{"formula": "BaSr2Y2Cu2PtO10", "sg": "C2/m", "case": "temperature: 300, grain: 20", "xc": "r2SCAN+U", "share of the heat-carrying phonons' scattering that is by four-phonon collisions at 300 K by the Boltzmann equation in r2SCAN+U [%]": 20.9, "free path beyond which half of the heat is carried at 300 K by the Boltzmann equation in r2SCAN+U [nm]": 2.2}
{"formula": "scheelite-type SrMoO4", "sg": "I4_1/a", "lab value": "shear modulus = 33 GPa, Young's modulus = 87 GPa", "xc": "r2SCAN+rVV10", "shear modulus [GPa]": 37, "Young's modulus [GPa]": 96}
{"formula": "Mg2ZnTe3", "sg": "Cmc2_1", "xc": "r2SCAN", "net moment [μB/atom]": 0.00}
{"formula": "CuV2O6", "sg": "P-1", "xc": "r2SCAN+U with the gap of HSE06, with independent particles", "film's extinction coefficient k at 365 nm": 0.02, "film's refractive index n at 365 nm": 2.45}
{"formula": "Ga2Se5", "sg": "C2/c", "xc": "HSE06+D3", "energy of formation [eV/atom]": -0.48}
{"formula": "RbYTe2", "sg": "P63/mmc", "xc": "r2SCAN", "shear modulus [GPa]": 18, "Young's modulus [GPa]": 45}
{"formula": "LaGaTe2", "sg": "P21/m", "xc": "HSE06", "calculated least direct gap [eV]": 1.57, "calculated band gap with spin-orbit coupling [eV]": 1.44, "density [g/cm³]": 6.51, "energy above competing phases [meV/atom]": 22}
{"formula": "Fe7Ge3", "sg": "C2/m", "xc": "r2SCAN", "net moment [μB/atom]": 1.84}